Calculated properties

An O atom (bonded to 3 Ga at 1.86 to 1.93 Å) (the 2nd highest in coupling of 3 such) in amorphous Ga-Zn oxide (Ga:Zn = 5:1) (defect-free, quenched sample 1) was studied in r2SCAN with semicore states (remark: such values missed their lab check; a learned potential made the glass), where its ¹⁷O quadrupole coupling constant (C_Q) equals 6.19 MHz.

Within LAK on r2SCAN geometries, an O atom (bonded to 2 In and 2 Zn; 2.94 Å from the defect) at interstitial H (charge -1; as H on metal; nearest metals In at 1.7 Å, Zn at 2.4 Å, Zn at 2.4 Å, Zn at 2.5 Å and In at 2.8 Å) in amorphous phase of In-Ga-Zn-O with 3:1:2 cation stoichiometry (remark: such values missed their lab check; a learned potential made the glass; usually not the lowest form at this charge) is found to have a ¹⁷O quadrupole coupling constant (C_Q) of 1.33 MHz.

An O atom (bonded to 1 In, 2 Ga and 1 Zn at 1.87 to 2.51 Å) in amorphous InGaZnO₄ cooled from the melt at 3 K/ps (undefected host, quenched structure no. 3) was studied in HSE06 on r2SCAN geometries (remark: such values missed their lab check; a learned potential made the glass), where its ¹⁷O quadrupole coupling constant (C_Q) equals 3.95 MHz.

Within DFT-r2SCAN, an O atom (bonded to 1 In, 2 Ga and 1 Zn; 2.64 Å from the defect) at an O vacancy (charge 0; the missing O was bonded to 3 In and 1 Zn; nearest metals Zn at 1.6 Å, In at 2.0 Å, In at 2.2 Å, In at 2.4 Å and In at 3.6 Å) in amorphous phase of In-Ga-Zn-O with 5:1:3 cation stoichiometry (remark: such values missed their lab check; a learned potential made the glass; it may ionize in a larger cell) is found to have a ¹⁷O quadrupole coupling constant (C_Q) of 2.97 MHz and an EFG asymmetry parameter η of 0.44.

An O atom (bonded to 3 In and 1 Zn at 2.04 to 2.25 Å) in amorphous phase of In-Ga-Zn-O with 5:1:6 cation stoichiometry (undefected host, quenched structure no. 2) was studied in HSE06 on r2SCAN geometries (remark: such values missed their lab check; a learned potential made the glass), where its ¹⁷O quadrupole coupling constant (C_Q) equals -2.42 MHz.

Within LAK on r2SCAN geometries, an O atom (neighbours Ga at 1.86 Å (which has 5 O), Ga at 1.89 Å (4 O), Ga at 1.91 Å (5 O); 2.31 Å from the defect) at an O vacancy (charge +2; the missing O was bonded to 4 Ga; nearest metals Ga at 1.9 Å, Ga at 2.1 Å, Ga at 2.4 Å, Ga at 2.6 Å and Ga at 3.1 Å) in a-Ga₂O₃ (remark: such values missed their lab check; a learned potential made the glass) is found to have a ¹⁷O quadrupole coupling constant (C_Q) of 5.14 MHz and an EFG asymmetry parameter η of 0.08.

Within DFT-r2SCAN, an O atom (bonded to 2 In and 1 Ga; 3.63 Å from the defect) at an O vacancy (charge +2; the missing O was bonded to 2 In and 1 Ga; nearest metals Ga at 1.9 Å, In at 2.2 Å, In at 2.2 Å, In at 3.4 Å and In at 3.8 Å) in amorphous phase of In-Ga-Zn-O with 3:1:1 cation stoichiometry (remark: such values missed their lab check; a learned potential made the glass; includes a lasting rearrangement of the glass) is found to have a ¹⁷O quadrupole coupling constant (C_Q) of 5.01 MHz and an EFG asymmetry parameter η of 0.47.

Within LAK on r2SCAN geometries, an O atom (of a hydroxyl; neighbours In at 2.12 Å (which has 5 O), In at 2.18 Å (5 O); H at 0.978 Å; 0.98 Å from the defect) at an O vacancy holding two H (charge +2; as one H on metal and a hydroxyl; the missing O was bonded to 3 In and 1 Zn; nearest metals Zn at 1.9 Å, In at 2.2 Å, In at 2.2 Å, In at 2.7 Å and Zn at 3.3 Å) in amorphous InZnO_x (In/Zn = 1/1) (remark: such values missed their lab check; a learned potential made the glass; the structure isn't a minimum in HSE06; the sign means little, as η is near 1) is found to have a ¹⁷O quadrupole coupling constant (C_Q) of -5.88 MHz and an EFG asymmetry parameter η of 0.76.